Hf2 Ru1 Ti1 (space group P4/mmm) was studied in DFT-r2SCAN, where its mean Bader basin volume (Hf) equals 17.3 Å³, its mean Bader basin volume (Ti) equals 16.4 Å³ and its mean Bader basin volume (Ru) equals 22.8 Å³.
Within DFT-r2SCAN, As6 Ca3 Hf1 Zr2 (space group C2/m) is found to have a mean Bader charge (Ca) of 1.41 e, a mean Bader charge (Hf) of 1.89 e, a mean Bader charge (Zr) of 1.84 e and a mean Bader charge (As) of -1.64 e.
Bi1 S3 Tl3 (space group P21/m) was studied in r2SCAN+rVV10, where its formation energy equals -0.5 eV per atom.
Ba1 S2 Sr1 (space group R-3m) was studied in r2SCAN+rVV10, where its electrons per atom (filled shells, Ba 5p) equals 6.0, its band centre from the valence band top (filled shells, Ba 5p) equals -11.56 eV, its electrons per atom (filled shells, S 3p) equals 5.5 and its band centre from the valence band top (filled shells, S 3p) equals -0.92 eV.